First-principles data

Q: What does DFT-PBEsol give for Ni2AuCuIn2 (P3m1, no. 156)?
A: The density of states within about 0.2 eV of the Fermi energy is 0.483 states/eV per atom.

Q: What does WC give for Ag4CuAl3 (P2/m, no. 10)?
A: The density of states within about 0.2 eV of the Fermi energy is 0.269 states/eV per atom.

Q: What does DFT-HSE06 give for La2Au3Al4Ge (P-4m2, no. 115)?
A: The density of states within about 0.2 eV of the Fermi energy is 0.309 states/eV per atom.

Task: estimate the vdW-DF2 result for Pt2NiIrAl6 (P3m1).
Answer: density of states within about 0.2 eV of the Fermi energy 0.283 states/eV per atom

Task: estimate the DFT-r2SCAN result for SrPd2AsP3 (Imm2, no. 44) ((010) plane strained biaxially by -1.6%).
Answer: density of states within about 0.2 eV of the Fermi energy 0.149 states/eV per atom, total energy per atom referenced to zero strain 6.438 meV/atom and mean in-plane stress σ∥ (positive = tensile) -3.342 GPa

Q: What does DFT-PBEsol give for UAgGa (P63/mmc, no. 194)?
A: The density of states within about 0.2 eV of the Fermi energy is 1.380 states/eV per atom, the spin polarisation near the Fermi level is 50.04 % and the largest on-site spin moment is 2.205 μ_B.

Task: estimate the MVS result for Ba3Ag3AuIn2 (Cm) (+0.5% biaxial strain in the (100) plane).
Answer: density of states within about 0.2 eV of the Fermi energy 0.650 states/eV per atom

Q: What does r2SCAN+rVV10 give for Zr6IrSe2 (P-62m, no. 189) (remark: doubtful: the k-mesh, or the interpolation on it, may be too coarse)?
A: The density of states within about 0.2 eV of the Fermi energy is 0.502 states/eV per atom.